Computed values

With PBE0-D3(BJ)//ωB97X-D3(BJ), we obtain for the gas-phase ion-pair formation e⁻ + GaMe(NEt2) → GaMe⁺ + NEt2⁻ + e⁻ (remark: not checked against measurements) a thermochemical onset at 0 K of 8.64 eV.

Calculations on CH2OH adsorbed on Ru(0001) with rev-vdW-DF2 yield a shortest C-Ru distance (adsorbate C, surface Ru) of 2.15 Å, a shortest H-Ru distance (adsorbate H, surface Ru) of 2.01 Å, a shortest O-Ru distance (adsorbate O, surface Ru) of 2.24 Å, a largest C-H bond length inside the adsorbate of 1.15 Å, an intramolecular C–O bond length of the adsorbed species of 1.48 Å and an intramolecular O–H bond length of the adsorbed species of 0.98 Å.